formula	symmetry	theory	lightness (L*)	CIE 1976 a* coordinate	yellowness (b*)	CIE 1976 a,b chroma
YScTeS	No. 160	r2SCAN meta-GGA	68	7	11	13
La2MgAg3Zn4	No. 115	r2SCAN meta-GGA	83	-3	9	10
BaSrCa2Pt	P4/mmm	r2SCAN meta-GGA	79	-3	19	19
Co2Ni	Cmcm	r2SCAN meta-GGA	87	-1	0.00	1
SrPtGa2	No. 63	r2SCAN meta-GGA	82	-3	-2	4
Ag2BiAsTe4	No. 10	r²SCAN+rVV10	90	-1	-2	2
Sr2AgSn3	Pmm2	r2SCAN meta-GGA	75	-5	2	5
ZrAgZn	No. 194	r2SCAN meta-GGA	85	1	3	3
LaPd5Ge2	No. 71	r2SCAN meta-GGA	79	2	4	4
FeNi5Al4	No. 123	r2SCAN meta-GGA	71	3	-4	5
ZrTi4Ir5	P4/mmm	r2SCAN meta-GGA	80	-1	2	2
Li2NbO3	No. 71	r2SCAN meta-GGA	63	-9	39	40